compound	case	method	remark	result
a shorted capacitor of polar (Pca21) Hf0.5Zr0.5O2 (001) between Ti-ended TiN(111) electrodes	8 cation planes thick, ordered alloy, rock-salt TiN strained to fit the film, abrupt single-domain model, polarization counted from cubic fluorite, with Ta in place of the metal of the electrode's first plane at its top interface, polarized away from the top interface, at the interface that the polarization points toward	r²SCAN+rVV10	not checked against measurements; the film became distorted at an interface; the film reconstructed here	number of contacts from film O to electrode Ti, normalized by interface area 22.7 per nm²; shortest contact distance between film O and electrode Ti atoms 2.08 angstrom; average O(film)–Ti(electrode) contact distance 2.18 angstrom; number of contacts from film Hf to electrode Ti, normalized by interface area 11.4 per nm²; shortest contact distance between film Hf and electrode Ti atoms 2.87 angstrom; average Hf(film)–Ti(electrode) contact distance 3.19 angstrom
shorted FeCAP made of (001)-oriented Pca21 HfO₂ and (111)-oriented, titanium-terminated TiN electrodes	8 cation planes thick, rock-salt TiN strained to fit the film, abrupt single-domain model, polarization counted from cubic fluorite, with 1/2 F added for each outermost cation at its top interface, polarized toward the top interface, at the interface that the polarization points toward	r²SCAN+rVV10	not checked against measurements	number of contacts from film O to electrode Ti, normalized by interface area 15.3 per nm²; shortest contact distance between film O and electrode Ti atoms 2.00 angstrom; average O(film)–Ti(electrode) contact distance 2.16 angstrom; number of contacts from film F to electrode Ti, normalized by interface area 5.1 per nm²; shortest contact distance between film F and electrode Ti atoms 2.10 angstrom; average F(film)–Ti(electrode) contact distance 2.23 angstrom
shorted FeCAP made of (001)-oriented Pca21 ZrO₂ and (111)-oriented, titanium-terminated TiN electrodes	8 cation planes thick, rock-salt TiN strained to fit the film, abrupt single-domain model, polarization counted from cubic fluorite, with 1/2 O removed and 1/2 F added for each outermost cation at its top interface, polarized away from the top interface, at the interface that the polarization points away from	r²SCAN+rVV10	not checked against measurements	number of contacts from film O to electrode Ti, normalized by interface area 11.3 per nm²; shortest contact distance between film O and electrode Ti atoms 2.01 angstrom; average O(film)–Ti(electrode) contact distance 2.09 angstrom; number of contacts from film F to electrode Ti, normalized by interface area 7.5 per nm²; shortest contact distance between film F and electrode Ti atoms 2.03 angstrom; average F(film)–Ti(electrode) contact distance 2.24 angstrom